Simulation summary

HSE06 run on Ag2SnSSe2 [Cmc21] finished: calculated band gap = 0.86 eV